DFT results

Formula; Symmetry; Method; Remark; Zr2As–Zr2P mixing energy (P4/nmm endmembers as reference) [meV per atom]
Zr8As3P; #107; vdW-DF3-opt2; doubtful: it includes the strain energy of another functional's geometry; 3.176